DFT results

G0W0 from r²SCAN (with r²SCAN's spin-orbit coupling added) gives Na8SnO6 (space group R-3) a calculated smallest direct gap from G0W0 with spin-orbit coupling of 4.59 eV and a calculated Eg,dir − Eg (G0W0+SOC) of 0.12 eV.

G0W0 from r²SCAN (with r²SCAN's spin-orbit coupling added) gives monoclinic Bi2CaO4 (space group C2/m) a calculated smallest direct gap from G0W0 with spin-orbit coupling of 3.49 eV and a calculated Eg,dir − Eg (G0W0+SOC) of 0.32 eV.

G0W0 from r²SCAN (with r²SCAN's spin-orbit coupling added) gives orthorhombic AlGaZn4As2Se4 (space group Pmm2) a calculated smallest direct gap from G0W0 with spin-orbit coupling of 2.32 eV and a calculated Eg,dir − Eg (G0W0+SOC) of 0.00 eV.

G0W0 from r²SCAN (with r²SCAN's spin-orbit coupling added) predicts that monoclinic As4Se3S3 (space group Cm) has a calculated smallest direct gap from G0W0 with spin-orbit coupling of 1.46 eV and a calculated Eg,dir − Eg (G0W0+SOC) of 0.20 eV.

G0W0 from r²SCAN (with r²SCAN's spin-orbit coupling added) predicts that delafossite AlAuO2 (space group R-3m) has a calculated smallest direct gap from G0W0 with spin-orbit coupling of 2.51 eV and a calculated Eg,dir − Eg (G0W0+SOC) of 0.82 eV.

G0W0 from r²SCAN (with r²SCAN's spin-orbit coupling added) predicts that OsAs4 (space group P21/c) has a calculated smallest direct gap from G0W0 with spin-orbit coupling of 0.52 eV and a calculated Eg,dir − Eg (G0W0+SOC) of 0.14 eV.

G0W0 from r²SCAN predicts that MgAl2O4 spinel (space group Fd-3m) has a calculated smallest direct gap from G0W0 with spin-orbit coupling of 8.77 eV and a calculated Eg,dir − Eg (G0W0+SOC) of 0.00 eV.

G0W0 from r²SCAN (with r²SCAN's spin-orbit coupling added) predicts that trigonal Be7H4Te5 (space group P3) has a calculated smallest direct gap from G0W0 with spin-orbit coupling of 4.28 eV and a calculated Eg,dir − Eg (G0W0+SOC) of 1.06 eV.